Calculated properties

NbCo$_{3}$Al$_{2}$ in P4/mmm, no. 123, cadmium dopant on an aluminum site, substitution level 1/8 / HSE06 / density of states within about 0.4 eV of the Fermi level 0.413 states/eV per atom
MoN in P3m1, no. 156, lanthanum dopant on a molybdenum site, substitution level 1/18 / PBEsol / density of states within about 0.4 eV of the Fermi level 0.543 states/eV per atom
Hf$_{5}$MoN$_{6}$ in P-6m2, no. 187, neutral hafnium-on-molybdenum antisite, 48-atom simulation cell / HSE06 / density of states within about 0.4 eV of the Fermi level 0.244 states/eV per atom
CsCl-type RhIn, silver dopant on an indium site, substitution level 1/16 / HISS / density of states within about 0.4 eV of the Fermi level 0.236 states/eV per atom
SrPtZn in P-6m2, no. 187 / r2SCAN+rVV10 / density of states within about 0.4 eV of the Fermi level 0.370 states/eV per atom
SrCa$_{3}$Zn$_{2}$ in P4mm, no. 99, copper dopant on a zinc site (next to 4 Ca and 4 Sr), substitution level 1/8 / OFR2 / density of states within about 0.4 eV of the Fermi level 0.839 states/eV per atom
AgCuNiSn in Ama2, Pd substituting for Cu, 1 in 8 / PBEsol / density of states within about 0.4 eV of the Fermi level 0.434 states/eV per atom
Zr3AlN in Cmcm, W substituting for Zr (15-fold site), 1 in 18 / r2SCAN / density of states within about 0.4 eV of the Fermi level 0.504 states/eV per atom
D022 NbAl$_{3}$ / HSE12 / density of states within about 0.4 eV of the Fermi level 0.105 states/eV per atom
Sc$_{3}$NiC$_{4}$ in Immm, no. 71, titanium dopant on a scandium site (8-fold site), substitution level 1/12 / r2SCAN / density of states within about 0.4 eV of the Fermi level 0.294 states/eV per atom
Ca$_{4}$PdIn in C2/c, no. 15 / PBEsol / density of states within about 0.4 eV of the Fermi level 0.675 states/eV per atom
La4Pd2Ag5 in P2/m / HSE06 / density of states within about 0.4 eV of the Fermi level 0.564 states/eV per atom
Ca$_{3}$ZrPd$_{4}$ in P4/mmm, no. 123 / HSE06 / density of states within about 0.4 eV of the Fermi level 0.395 states/eV per atom
Y2Pt4ZnGa3 in C222, In substituting for Ga (8-fold site), 1 in 9 / PBEsol / density of states within about 0.4 eV of the Fermi level 0.463 states/eV per atom
Sr$_{3}$Pd$_{3}$Si in P-1, no. 2, neutral native silicon interstitial, 28-atom simulation cell / r2SCAN+D3(BJ)-ATM / density of states within about 0.4 eV of the Fermi level 0.458 states/eV per atom
CaCuO2 in Cmmm / HSE06 / density of states within about 0.4 eV of the Fermi level 0.167 states/eV per atom
NbWS$_{3}$Te in Pmm2, no. 25, iron dopant on a tungsten site (6-fold site), 25% Fe doping / OFR2 / density of states within about 0.4 eV of the Fermi level 0.381 states/eV per atom
SmTlSe$_{2}$ in R-3m, no. 166 / HSE06 / density of states within about 0.4 eV of the Fermi level 0.738 states/eV per atom / spin polarisation near the Fermi level 64.66 % / largest spin moment on one atom 5.492 μB
trigonal Hf3SSeTe4 in P3m1, no. 156 / r2SCAN+rVV10 / density of states within about 0.4 eV of the Fermi level 0.152 states/eV per atom
Y3Pd2Sn3 in P31m, Pt substituting for Pd, 1 in 6 / PBEsol / density of states within about 0.4 eV of the Fermi level 0.477 states/eV per atom
Hf$_{4}$Sb$_{2}$AsP in P-3m1, no. 164, neutral native arsenic interstitial, 32-atom simulation cell / BLYP / density of states within about 0.4 eV of the Fermi level 0.353 states/eV per atom
Ti2As in P31m / r2SCAN+D3(BJ) / density of states within about 0.4 eV of the Fermi level 0.929 states/eV per atom
Zr3NbTe8 in R-3m, Sb substituting for Nb, 1 in 4 / HSE06+D3(BJ) / density of states within about 0.4 eV of the Fermi level 0.321 states/eV per atom
Ba$_{2}$Rh$_{3}$PdSb$_{4}$ in C222, no. 21, cadmium dopant on an antimony site (site 2 of 3), substitution level 1/12 / AM05 / density of states within about 0.4 eV of the Fermi level 0.668 states/eV per atom
TiTe2 in R-3m, neutral Te-on-Ti antisite, 36-atom cell / rVV10 (remark: doubtful: it relaxed to a cell whose proportions differ from the given one's by over 8%) / density of states within about 0.4 eV of the Fermi level 0.563 states/eV per atom
LaFe$_{4}$Cu$_{3}$O$_{12}$ in Im-3, no. 204, neutral copper-on-iron antisite, 40-atom simulation cell / BEEF-vdW / density of states within about 0.4 eV of the Fermi level 0.426 states/eV per atom / largest spin moment on one atom 3.342 μB
Pt3Al in P4/mbm, Zn substituting for Pt (site 2 of 3), 1 in 24 / HSE06 / density of states within about 0.4 eV of the Fermi level 0.352 states/eV per atom
RuB in P-6m2, no. 187, molybdenum dopant on a ruthenium site, substitution level 1/18 / r2SCAN / density of states within about 0.4 eV of the Fermi level 0.319 states/eV per atom
TaCo$_{2}$Al in Fm-3m, no. 225, gold dopant on a cobalt site, substitution level 1/16 / OFR2 / density of states within about 0.4 eV of the Fermi level 0.323 states/eV per atom / spin polarisation near the Fermi level 9.87 % / net spin moment of the cell 17.3 μB / largest spin moment on one atom 1.189 μB
Sn$_{4}$GeSi$_{3}$ in P1, no. 1 / HSE06 / density of states within about 0.4 eV of the Fermi level 0.034 states/eV per atom
PdNiAuIn in Pmmm, no. 47, neutral nickel-on-indium antisite, 32-atom simulation cell / r2SCAN / density of states within about 0.4 eV of the Fermi level 0.602 states/eV per atom / spin polarisation near the Fermi level -23.04 % / net spin moment of the cell 1.768 μB / largest spin moment on one atom 1.024 μB
VRhSb in F-43m, no. 216, neutral antimony-on-rhodium antisite, 24-atom simulation cell / PBEsol / density of states within about 0.4 eV of the Fermi level 0.967 states/eV per atom / spin polarisation near the Fermi level 63.20 % / net spin moment of the cell 12 μB / largest spin moment on one atom 1.492 μB